DFT results

Within rev-vdW-DF2, Rh(CH2CHCH2)(CH2CHCH) on Al/Rh-terminated RhAl(110) with 11.9 preadsorbed Al atoms/nm² (in-plane cell area 1.01 nm²) is found to have a shortest adsorbate-to-substrate Rh–Al bond distance of 2.42 Å, a shortest adsorbate-to-substrate C–Al bond distance of 2.00 Å, a longest Rh-C bond length in the adsorbate of 2.31 Å and a longest C-C bond length in the adsorbate of 1.50 Å.